First-principles data

When a slab model of the orthorhombic Pca21 Hf0.5Zr0.5O2 (101) surface (free-standing, 8 cation layers) (polar axis c, Hf and Zr in alternate planes, at +3% biaxial strain, with 1 × (OH⁻ added on the positive face and H⁺ added on the negative face) per 39 Å² cell) is calculated with r2SCAN+rVV10 (remark: not checked against measurements; includes the effect of the field from its faces' net charge), the surface excess stress per side of the slab, parallel to the 5.19 Å cell axis (negative if compressive) is -1.96 N/m, the excess in-plane normal force per unit width per face perpendicular to the 5.19 Å cell edge (positive in tension) is 2.87 N/m and the excess shear stress per face along the 5.19 Å cell edge (absolute value) is 0.58 N/m.